Simulation summary

Within r²SCAN, a neutral interstitial Li atom in UOSe (uranium oxyselenide) (P4/nmm) (24-atom cell, from the pure elements) (remark: doubtful: it includes the strain energy of another functional's geometry) is found to have an E_f of -4.51 eV.

PdRh2Ru(11-20) surface (R-3m) (5.4 Å film) was studied in r²SCAN, where its WF equals 4.74 eV.